Calculated properties

Q: What does r2SCAN+rVV10//rev-vdW-DF2 give for orthorhombic Al<sub>22</sub>Mo<sub>5</sub> (Fdd2, #43)?
A: The ΔH<sub>f</sub>(298 K), harmonic approximation is -0.272 eV per atom.

Q: What does rev-vdW-DF2 give for rhombohedral B<sub>6</sub>O (boron suboxide) (R-3m, #166) (remark: not checked against measurements)?
A: The harmonic-phonon reaction enthalpy for formation from α-boron and O<sub>2</sub> gas (298 K, 1 bar) is -0.723 eV per atom.